Computed values

crystal; space group; functional; E_form [eV per atom]
trigonal TaVSn₂S₆TeSe; P3m1; rVV10; -0.6